| formula | symmetry | method | formation energy per atom [eV/atom] |
|---|---|---|---|
| hexagonal intermetallic Au2Ga2Sn | P6_3/mmc | PBEsol | -0.24 |